{"formula": "VCr3", "sg": "P4/mmm, #123", "case": "neutral interstitial O (O_i), 32-atom cell", "xc": "LDA", "density of states within about 0.4 eV of the Fermi level [states/eV per atom]": 0.688}
{"formula": "V2W", "sg": "Fd-3m, #227", "case": "vanadium-site Mo (Mo_V), 1 in 16", "xc": "SCAN+rVV10", "density of states within about 0.4 eV of the Fermi level [states/eV per atom]": 0.717}
{"formula": "FeCo2Ni2", "sg": "I4mm, #107", "case": "Ni-site Au (Au_Ni) (next to 4 Fe and 8 Ni), 10% Au", "xc": "r2SCAN", "density of states within about 0.4 eV of the Fermi level [states/eV per atom]": 0.821, "spin polarisation near the Fermi level [%]": -65.99, "net spin moment of the cell [μB]": 38.62, "largest spin moment on one atom [μB]": 2.967}
{"formula": "TiNbSe", "sg": "P4/nmm", "case": "P substituting for Se, 1 in 8", "xc": "r2SCAN+D3(BJ)-ATM", "density of states within about 0.4 eV of the Fermi level [states/eV per atom]": 0.611}
{"formula": "Al3PAs2", "sg": "C2/m", "xc": "r2SCAN", "density of states within about 0.4 eV of the Fermi level [states/eV per atom]": 0.304, "shear modulus (Hill average) [GPa]": 48.17, "Young's modulus (Hill average) [GPa]": 123.8, "Poisson's ratio (Hill average)": 0.285, "longitudinal speed of sound in a polycrystal [km/s]": 6.211, "transverse speed of sound in a polycrystal [km/s]": 3.408}
{"formula": "HfTi4NbN6", "sg": "Pm, #6", "case": "Ti-site Sn (Sn_Ti) (site 4 of 4), 1 in 8", "xc": "PBEsol", "density of states within about 0.4 eV of the Fermi level [states/eV per atom]": 0.397}
{"formula": "NiPd2Zn3", "sg": "P4/mmm", "xc": "PBEsol", "density of states within about 0.4 eV of the Fermi level [states/eV per atom]": 0.292}
{"formula": "Ca5InSi2", "sg": "Fmmm, #69", "case": "neutral vacancy on the Ca sublattice (V_Ca) (7-fold site), 32-atom cell", "xc": "HSE06", "remark": "doubtful: the average over energy may be far from the value at the Fermi level itself, and can even change the other way", "density of states within about 0.4 eV of the Fermi level [states/eV per atom]": 0.509}